Simulation summary

According to HSE06-D3(BJ)//r²SCAN+rVV10, the reaction O-H* + WF6 → O-WF5* + HF (first ligand exchange) on α-quartz SiO2(10-10) with 7.6 vicinal silanols per nm² (1.31 nm² cell) (remark: r2SCAN+rVV10 missed its lab check on barriers) has an activation barrier relative to the adsorbed state of 0.64 eV, an apparent barrier referenced to separated reactants of 0.27 eV, a barrier for the back reaction of the adsorbed products of 0.10 eV and a maximum uphill energy along the full pathway through desorption, from any state to any later one of 0.64 eV.

According to RPBE//r²SCAN+rVV10, the reaction H* + H* → H2(g) (recombinative desorption; both atoms leave one Si atom) with both atoms from the first of two neighbouring top atoms that aren't dimerised (SiH-H and SiH-H) on biaxially strained H-covered Si(001)-(2×1), ε = −3.0% (2.22 nm² surface cell) (remark: r2SCAN+rVV10 missed its lab check on barriers) has an energy barrier from a local minimum to a saddle point, largest along the path of 1.87 eV and a reverse activation energy, taken as the largest rise from a minimum to a saddle point of 0.64 eV.

According to r²SCAN+rVV10, the etch step *ReO3 + *Cl → ReO3Cl(g) (the Re is an adatom, and takes Cl from the terrace) on Re(0001) with a terrace Cl coverage of 1.0 nm⁻² (1.05 nm² surface cell) (remark: not checked against measurements; a higher saddle may lie on the way; a lower path may exist; the products lie above the transition state; the saddle covers only part of the step) has a barrier height of 0.85 eV and an effective activation energy Ea,eff (largest uphill climb from any state to a later one, desorption included) of 4.53 eV.

According to RPBE//r²SCAN+rVV10, the reaction O-H* + AlCl3 → O-AlCl2* + HCl (first ligand exchange) on chlorinated α-Al2O3(0001), with 5.1 terminal Cl and 5.1 bridging OH per nm² (1.37 nm² cell) (remark: r2SCAN+rVV10 missed its lab check on barriers; a higher saddle may lie on the way) has a ΔE‡, largest minimum-to-saddle rise of 2.53 eV, an E(TS) − E(separated reactants) of 3.17 eV, an Ea,rev, largest minimum-to-saddle rise of 1.78 eV and a maximum rise in energy from any state to a later one on the full reaction and desorption profile of 3.17 eV.

According to RPBE//r²SCAN+rVV10, the reaction Si(SiH3)4(g) → Si(SiH3)3* + SiH3* (dissociative adsorption) at the two atoms of one dimer (bare Ge and bare Ge) on otherwise H-covered Ge(001)-2×1 (2.56 nm² cell) (remark: r2SCAN+rVV10 missed its lab check on barriers; a lower path may exist) has an activation barrier relative to the adsorbed state of 1.44 eV, an apparent barrier referenced to separated reactants of 1.69 eV, a ΔE‡_rev of 2.23 eV and an overall energy barrier (largest rise from any state to a later one) of 1.69 eV.

At the HSE06-D3(BJ)//r²SCAN+rVV10 level, the etch step *Zr + *OH + HF(g) + HF(g) → *Zr-F + HF(g) + H2O(g) (HF turning OH into H2O, with a second HF as the proton's relay) on hydroxylated monoclinic ZrO2(-111), with 2.3 terminal OH, 2.3 bridging OH and 2.3 H2O per nm² (1.33 nm² cell) (remark: not checked against measurements; a higher saddle may lie on the way; a lower path may exist; the saddle covers only a later part of the step) shows a ΔE‡ relative to the initial state of the path of 0.31 eV, a ΔE‡ measured from the separated reactants of -1.59 eV and a largest forward energy span between any two states of the reaction profile, including desorption of 1.43 eV.

According to ωB97M-V//r²SCAN+rVV10, the ligand transfer O* + BBr3 → O-BBr2* + Br*, which hands Br to a top Hf atom (originally bonded to 6 O) on HfO2(-111) (monoclinic phase, bare surface) (1.31 nm² surface cell) (remark: not checked against measurements; a higher saddle may lie on the way) has an activation barrier relative to the adsorbed state of 0.23 eV.